Computed values

aqueous conversion of [In(C2H7NO)2(H2O)2]³⁺ (distorted octahedral, singlet, ligand bound by 2 alcohol OH and 2 amine N, protonated at coordinated alcohol O ×2) to [In(C2H7NO)(C2H8NO)(OH)(H2O)3]³⁺ (octahedral, singlet, ligand bound by 1 alcohol OH and 1 amine N, protonated at alcohol O, amine N and coordinated alcohol O), balanced by liquid water; ligand, in any protonation state: ethanolamine by PBE0-D3(BJ)/SMD//B3LYP-D4 with no outer waters (remark: not checked against measurements) -> standard Gibbs energy change at 25 °C 20.1 kJ/mol
aqueous conversion of [Ta(O2)2(OH)3]²⁻ (distorted pentagonal bipyramidal, singlet, ligand bound by 4 O) to [Ta(HO2)(O2)(OH)4]²⁻ (pentagonal bipyramidal, singlet, ligand bound by 3 O, protonated at O), balanced by liquid water; ligand, in any protonation state: peroxide by r2SCAN-D4/SMD//B3LYP-D4 with no outer waters (remark: not checked against measurements) -> standard Gibbs energy change at 25 °C 18.9 kJ/mol
the aqueous conversion of [Bi(C2H5NO2)(OH)(H2O)3]²⁺ (distorted pentagonal pyramidal, singlet, ligand bound by 2 carboxyl O, protonated at amine N) to [Bi(C2H5NO2)(OH)(H2O)3]²⁺ (square pyramidal, singlet, ligand bound by 1 carboxyl O, protonated at amine N), ligand, in any protonation state: glycinate by LC-ωPBE-D3(BJ)/SMD//B3LYP-D4 with no outer waters (remark: not checked against measurements) -> standard Gibbs energy change at 25 °C 5.0 kJ/mol
aqueous conversion of [RuO2(OH)(H2O)2]⁺ (trigonal bipyramidal, singlet) to [RuO(OH)3(H2O)2]⁺ (octahedral, singlet), balanced by liquid water by LC-ωPBE-D3(BJ)/SMD//B3LYP-D4 with no outer waters (remark: not checked against measurements; a closed shell was kept, though an open one is lower) -> standard Gibbs energy change at 25 °C 23.2 kJ/mol
aqueous conversion of [Sc(C2O4)(H2O)5]⁺ (capped trigonal prismatic, singlet, ligand bound by 2 carboxyl O) to [Sc(C2O4)(H2O)6]⁺ (square antiprismatic, singlet, ligand bound by 2 carboxyl O), balanced by liquid water; ligand, in any protonation state: oxalate by LC-ωPBE-D3(BJ)/SMD//B3LYP-D4 with no outer waters (remark: not checked against measurements) -> standard Gibbs energy change at 25 °C 18.0 kJ/mol
the aqueous conversion of [In(C2H7O7P2)(H2O)4]²⁺ (octahedral, singlet, ligand bound by 2 phosphoryl O, protonated at alcohol O and phosphoryl O ×3) to [In(C2H7O7P2)(H2O)5]²⁺ (octahedral, singlet, ligand bound by 1 phosphoryl O, protonated at alcohol O and phosphoryl O ×3), balanced by liquid water; ligand, in any protonation state: 1-hydroxyethane-1,1-diphosphonate by ωB97M-V/SMD//B3LYP-D4 with no outer waters (remark: not checked against measurements) -> standard Gibbs energy change at 25 °C 8.0 kJ/mol
aqueous conversion of [MnCl3(H2O)2]⁻ (trigonal bipyramidal, sextet) to [MnCl3(H2O)3]⁻ (octahedral, sextet), balanced by liquid water by ωB97M-V/SMD//B3LYP-D4 with 12 explicit outer waters and a learned potential's vibrations (remark: not checked against measurements; unsure by about 10 kJ/mol) -> standard Gibbs energy change at 25 °C 2.0 kJ/mol
aqueous conversion of [Zr(C3H6NO2)(OH)3(H2O)] (distorted octahedral, singlet, ligand bound by 1 amine N and 1 carboxyl O) to [Zr(C3H7NO2)(OH)4(H2O)] (octahedral, singlet, ligand bound by 1 carboxyl O, protonated at amine N), balanced by liquid water; ligand, in any protonation state: L-alaninate by LC-ωPBE-D3(BJ)/SMD//B3LYP-D4 with no outer waters (remark: not checked against measurements) -> standard Gibbs energy change at 25 °C 22.3 kJ/mol
aqueous conversion of [In(C6H4O2)(H2O)4]⁺ (octahedral, singlet, ligand bound by 2 phenolic O) to [In(C6H5O2)(OH)(H2O)4]⁺ (octahedral, singlet, ligand bound by 1 phenolic O, protonated at phenolic O), balanced by liquid water; ligand, in any protonation state: catecholate by PBE0-D3(BJ)/SMD//B3LYP-D4 with no outer waters (remark: not checked against measurements) -> standard Gibbs energy change at 25 °C 22.6 kJ/mol
aqueous conversion of [WO2(C3H3O4)2(H2O)] (distorted octahedral, singlet, ligand bound by 3 carboxyl O, protonated at carboxyl O ×2) to [WO2(C3H3O4)2] (octahedral, singlet, ligand bound by 4 carboxyl O, protonated at carboxyl O ×2), balanced by liquid water; ligand, in any protonation state: malonate by r2SCAN-D4/SMD//B3LYP-D4 with no outer waters (remark: not checked against measurements) -> standard Gibbs energy change at 25 °C -11.0 kJ/mol
the aqueous conversion of [Fe(C4H4O6)(H2O)3] (octahedral, quintet, ligand bound by 1 alcohol OH and 2 carboxyl O, protonated at alcohol O and coordinated alcohol O) to [Fe(C4H4O6)(H2O)4] (octahedral, quintet, ligand bound by 2 carboxyl O, protonated at alcohol O ×2), balanced by liquid water; ligand, in any protonation state: L-tartrate by ωB97M-V/SMD//B3LYP-D4 with no outer waters (remark: not checked against measurements) -> standard Gibbs energy change at 25 °C 9.3 kJ/mol
the aqueous conversion of [Ru(C6H4O2)2(H2O)2]⁻ (octahedral, doublet, ligand bound by 4 phenolic O) to [Ru(C6H4O2)2]⁻ (square planar, quartet, ligand bound by 4 phenolic O), balanced by liquid water; ligand, in any protonation state: catecholate by ωB97M-V/SMD//B3LYP-D4 with no outer waters (remark: not checked against measurements) -> standard Gibbs energy change at 25 °C 38.6 kJ/mol
aqueous conversion of [Cu(CN)(H2O)4]⁺ (square pyramidal, doublet, ligand bound by 1 C) to [Cu(CN)(H2O)3]⁺ (square planar, doublet, ligand bound by 1 C), balanced by liquid water; ligand, in any protonation state: cyanide by LC-ωPBE-D3(BJ)/SMD//B3LYP-D4 with no outer waters (remark: not checked against measurements) -> standard Gibbs energy change at 25 °C 12.2 kJ/mol
the aqueous conversion of [TiO(CHO2)(OH)(H2O)3] (distorted octahedral, singlet, ligand bound by 1 carboxyl O) to [Ti(CH2O2)(OH)4] (trigonal bipyramidal, singlet, ligand bound by 1 carboxyl O, protonated at carboxyl O), balanced by liquid water; ligand, in any protonation state: formate by r2SCAN-D4/SMD//B3LYP-D4 with no outer waters (remark: not checked against measurements) -> standard Gibbs energy change at 25 °C -1.6 kJ/mol
the aqueous conversion of [Fe(NH3)5(H2O)]²⁺ (octahedral, quintet) to [Fe(NH3)5]²⁺ (trigonal bipyramidal, quintet), balanced by liquid water by PBE0-D3(BJ)/SMD//B3LYP-D4 with no outer waters (remark: not checked against measurements) -> standard Gibbs energy change at 25 °C 2.6 kJ/mol
aqueous conversion of [Cu(C4H4NO2)(H2O)4]⁺ (square pyramidal, doublet, ligand bound by 1 amide N) to [Cu(C4H4NO2)(H2O)5]⁺ (octahedral, doublet, ligand bound by 1 amide N), balanced by liquid water; ligand, in any protonation state: succinimidate by LC-ωPBE-D3(BJ)/SMD//B3LYP-D4 with no outer waters (remark: not checked against measurements) -> standard Gibbs energy change at 25 °C 8.9 kJ/mol